OH-terminated α-cristobalite SiO2(101) bearing 4.9 single Si–OH groups per square nanometer, C atom (in a molecule with no bond to the surface; bonded to 3 H and C; one of 2 alike) of intact adsorbed HNEt2, θ = 0.61 nm⁻²; HSE06 ΔSCF on r2SCAN+rVV10 geometries (remark: its lab check passed, but had no case like this; at best metastable, as a reacted form is lower); E_B(C 1s) (adsorbate-free surface E_vac = 0, calibrated to one experimental line) 290.51 eV
fluorinated monoclinic HfO2(001) surface with 7.6 bridging F atoms per nm², C atom (bonded to H and 2 C; one of 3 alike) of intact adsorbed pyridine, θ = 0.95 nm⁻²; r2SCAN ΔSCF on r2SCAN+rVV10 geometries (remark: its lab check passed, but had no case like this; one of several forms of this termination; the surface is metastable, as it has a lower form); E_B(C 1s) (adsorbate-free surface E_vac = 0, calibrated to one experimental line) 291.17 eV